Calculated properties

[r2SCAN + SOC] C8H8OS2 in P2_1: spin-splitting energy ΔE (VB) = 0.00 meV, conduction-band spin splitting = 0.00 meV
[r2SCAN + SOC] orthorhombic-I zirconium dioxide: spin-splitting energy ΔE (VB) = 0.00 meV, VB spin-splitting coefficient α = 0.00 eV Å, conduction-band spin splitting = 0.00 meV, linear spin-splitting coefficient of the conduction band = 0.00 eV Å
[r2SCAN + SOC] SnRu4Zr3 in R-3m: spin-splitting energy ΔE (VB) = 0.00 meV, VB spin-splitting coefficient α = 0.00 eV Å, conduction-band spin splitting = 0.00 meV, linear spin-splitting coefficient of the conduction band = 0.00 eV Å
[r2SCAN + SOC] Ba7Bi4O in C2/m: spin-splitting energy ΔE (VB) = 0.00 meV, VB spin-splitting coefficient α = 0.00 eV Å, conduction-band spin splitting = 0.00 meV, linear spin-splitting coefficient of the conduction band = 0.00 eV Å
[r2SCAN + SOC] Ca3BCNBr2 in Pnma: spin-splitting energy ΔE (VB) = 0.00 meV, VB spin-splitting coefficient α = 0.00 eV Å, conduction-band spin splitting = 0.00 meV, linear spin-splitting coefficient of the conduction band = 0.00 eV Å
[r2SCAN + SOC] VAg3SeS3 in R3m: spin-splitting energy ΔE (VB) = 4 meV, conduction-band spin splitting = 0.00 meV
[r2SCAN + SOC] Zr6BeBa3Cl18 in R-3c: spin-splitting energy ΔE (VB) = 0.00 meV, VB spin-splitting coefficient α = 0.00 eV Å, conduction-band spin splitting = 0.00 meV, linear spin-splitting coefficient of the conduction band = 0.00 eV Å
[r2SCAN + SOC] InLa3S6 in Cmc2_1: spin-splitting energy ΔE (VB) = 14 meV, VB spin-splitting coefficient α = 0.08 eV Å, conduction-band spin splitting = 1 meV
[r2SCAN + SOC] C4H12N2O10Se2V2 in P2_1/c: spin-splitting energy ΔE (VB) = 0.00 meV, VB spin-splitting coefficient α = 0.00 eV Å, conduction-band spin splitting = 0.00 meV, linear spin-splitting coefficient of the conduction band = 0.00 eV Å
[r2SCAN + SOC] Li2GeO3 (lithium metagermanate) in Cmc2_1: spin-splitting energy ΔE (VB) = 0.00 meV, conduction-band spin splitting = 0.00 meV
[r2SCAN + SOC] RhYNa2O4 in P2/m: spin-splitting energy ΔE (VB) = 0.00 meV, VB spin-splitting coefficient α = 0.00 eV Å, conduction-band spin splitting = 0.00 meV, linear spin-splitting coefficient of the conduction band = 0.00 eV Å
[r2SCAN + SOC] In4ICl3 in Cmmm: spin-splitting energy ΔE (VB) = 0.00 meV, VB spin-splitting coefficient α = 0.00 eV Å, conduction-band spin splitting = 0.00 meV, linear spin-splitting coefficient of the conduction band = 0.00 eV Å
[r2SCAN + SOC] TlLaS2O8 in R-3m: spin-splitting energy ΔE (VB) = 0.00 meV, VB spin-splitting coefficient α = 0.00 eV Å, conduction-band spin splitting = 0.00 meV, linear spin-splitting coefficient of the conduction band = 0.00 eV Å
[r2SCAN + SOC] BaLiClF2 in Cmcm: spin-splitting energy ΔE (VB) = 0.00 meV, VB spin-splitting coefficient α = 0.00 eV Å, conduction-band spin splitting = 0.00 meV, linear spin-splitting coefficient of the conduction band = 0.00 eV Å
[r2SCAN + SOC] Na3AgZr2Se6 in C2/m: spin-splitting energy ΔE (VB) = 0.00 meV, VB spin-splitting coefficient α = 0.00 eV Å, conduction-band spin splitting = 0.00 meV, linear spin-splitting coefficient of the conduction band = 0.00 eV Å
[r2SCAN + SOC] Rb6SbO5Cl in F-43m: spin-splitting energy ΔE (VB) = 0.00 meV, conduction-band spin splitting = 0.00 meV